* TiV3(100) slab in P4/nmm, slab thickness = 7.5 Å: r²SCAN density of states within about 0.2 eV of the Fermi level 1.154 states/eV per atom
* Y2ScGa2 in P4/mbm, neutral Sc vacancy, 30-atom cell, from the pure elements: LDA (remark: doubtful: it includes the strain energy of another functional's geometry) formation energy 2.22 eV
* Zr2TaGe2 in P4/mbm, (100) surface, 10.4 Å film: WC work function 3.83 eV
* stibnite (S3Sb2), B_Sb (3-fold site), 1-in-24 replacement: HSE06+D3(BJ) computed widest gap near the Fermi level 1.902 eV, computed gap between filled and empty levels 1.902 eV [observed: undoped S3Sb2 (stibnite, Pnma): band gap = 1.72 eV]
* Hf2Mg3(11-20) slab in R-3m, slab thickness = 7.9 Å: MS0 (remark: doubtful) density of states within about 0.2 eV of the Fermi level 0.873 states/eV per atom
* YbRhIn5 in P4/mmm, Ca substituting for Yb, 1 in 4: GGA-PBEsol (remark: doubtful) density of states within about 0.4 eV of the Fermi level 1.103 states/eV per atom
* SrIrZnSn in R3m, (11-20) surface, 6.6 Å film: r²SCAN density of states within about 0.2 eV of the Fermi level 0.477 states/eV per atom
* Cd3S3SeZn(010) slab in Cm, slab thickness = 10.2 Å: GGA-PBEsol computed band gap 1.73 eV
* Sc2Pd3Au4 in C2/m: GGA-PBEsol density of states within about 0.4 eV of the Fermi level 0.464 states/eV per atom
* AlCs2GaH4 in Pm: MACE-MPA-0 (machine-learned potential) volume 23.8 Å³ per atom
* I5InTl4(010) slab in Immm, slab thickness = 3.4 Å: r²SCAN surface energy 0.14 J/m²
* Cd3HgO4(010) slab in Pmn21, slab thickness = 12.7 Å: r²SCAN ionization potential 5.92 eV
* Cd3Mg3S2Se4 in Cm, neutral V_Se (site 4 of 4), 36-atom supercell, elemental reference states: LDA (remark: doubtful: it includes the strain energy of another functional's geometry) formation energy 3.68 eV
* H6Rb3Rh(110) slab in Fm-3m, slab thickness = 9.1 Å: optB86b-vdW electron affinity 2.34 eV
* Cd3MgO6Zn2 in Cm, neutral V_O (site 6 of 6), simulation box of 24 atoms: r²SCAN mean outward shift of the defect site's first shell of neighbours -0.093 Å, largest shift of a host atom 0.502 Å
* AuSbSn(001) slab in Pbca, slab thickness = 19.7 Å: PET-OMAD-S (machine-learned potential) surface energy 0.58 J/m²
* AlAsGaSb in P1, neutral V_As (site 2 of 3), 36-atom supercell, elemental reference states: PET-OMat-S (machine-learned potential) formation energy 3.31 eV
* Sc2Hf3N4 in P-3m1, (10-11) surface, 8.1 Å film: HSE12s (remark: doubtful: it includes the strain energy of another functional's geometry) surface energy 2.37 J/m²
* Sr3Al2MoO9 in P-3m1, neutral Sr vacancy (site 2 of 2), 45-atom cell, from the pure elements: r2SCAN+rVV10 (remark: doubtful: it includes the strain energy of another functional's geometry) formation energy 9.22 eV
* BaO4W(001) slab in P21/m, slab thickness = 14.6 Å: HSE computed smallest direct gap 4.097 eV
* CrIrTi2 in P4/mmm: HSEsol density of states within about 0.4 eV of the Fermi level 0.634 states/eV per atom
* BiCuSe3Sr in P21/m: HSE lattice constant a 8.749 Å, lattice constant b 4.136 Å, lattice constant c 9.030 Å, density 6.217 g/cm³, mean distance to the nearest neighbour 2.760 Å, β of the conventional cell 102.6 °
* Ba2MgO3 in C2/c: LDA (remark: doubtful: it includes the strain energy of another functional's geometry) formation energy -3.00 eV per atom
* Ga2Mg5 in C2/c, Al_Ga, 1-in-8 replacement: HSE substitution energy 0.50 eV